First-principles data

With HSE06 ΔSCF on r2SCAN geometries, we obtain for the B-Li pair (B(Si)–Liᵢ) in α-quartz SiO₂ (charge 0, atom: O with 1 B at 1.52 Å, 1 Si at 1.61 Å and 1 Li at 1.87 Å, 1.5 Å from the defect) (remark: such values missed their lab check) a ΔEB(O 1s) relative to the perfect crystal of -0.62 eV.
Calculations on an O atom (in CH3O3S; bonded to S, and to 2 Mo of the surface) of reacted MeSO3H (split into CH3O3S (on Mo) and H (on O)) on Mo(110) slab with a p(2×1) array of O adatoms in threefold-coordinated hollows (½ monolayer) (coverage = 0.89/nm2) with r2SCAN ΔSCF on r2SCAN+rVV10 geometries (remark: not checked against measurements; other products may be lower) yield a core-level O 1s binding-energy shift (relative to O bonded to S in gaseous MeSO3H, after adding the adsorbate-free surface's work function) of -0.73 eV, an initial-state part of the O 1s shift (relative to O bonded to S in gaseous MeSO3H, after adding the adsorbate-free surface's work function) of 2.27 eV and a final-state (screening) part of the O 1s shift (relative to O bonded to S in gaseous MeSO3H, after adding the adsorbate-free surface's work function) of -3.00 eV.